DFT results

RPBE ΔSCF on r2SCAN+rVV10 geometries gives a surface Mo atom (bonded to 10 Mo, and to C and O of the adsorbate; 0.1 Å above the adsorbate-free surface's top heavy atom) beside reacted CO2 (split into O (on Mo) and CO (on Mo)) on bare Mo(110) slab (surface coverage 0.89 nm⁻²) (remark: other products may be lower) a binding energy of the Mo 3d5/2 photoemission line (zero at the Fermi level, calibrated using one measured line) of 227.76 eV and a Mo 3d5/2 binding energy shift relative to the substrate peak of -0.14 eV.